fluorinated wurtzite ZnO(10-10) with 11.9 F per nm², surface Zn atom (bonded to 2 O and 2 F, and to F of the adsorbate; 2.7 Å below the adsorbate-free surface's top heavy atom) beside reacted XeF2 (split into FXe (on O) and F (on Zn)), surface coverage 0.75 nm⁻²; r²SCAN ΔSCF on r²SCAN+rVV10 geometries (remark: its lab check passed, but had no case like this; the surface is metastable, as it has a lower form; its calibration, in a metal, may not carry over; other products may be lower); E_B(Zn 2p3/2) (adsorbate-free surface E_vac = 0, calibrated to one experimental line) 1028.60 eV